Calculated properties

PBEsol gives In2Sb2SeSTe4 (Imm2) a cell volume per atom of 27.8 Å3/atom.
rev-vdW-DF2 gives PbBrI (R3m) (+2.4% biaxial strain in the (0001) plane) a cell volume per atom of 39.8 Å3/atom.
EAM (force field) predicts that Ni<sub>2</sub>Fe<sub>3</sub> (P4/mmm, #123) has a cell volume per atom of 11.4 Å3/atom.
EAM (force field) gives NiPd<sub>2</sub>Co<sub>2</sub>Fe<sub>5</sub> (Amm2, #38) (remark: doubtful: it relaxed to a cell whose proportions differ from the given one's by over 8%) a cell volume per atom of 12.1 Å3/atom.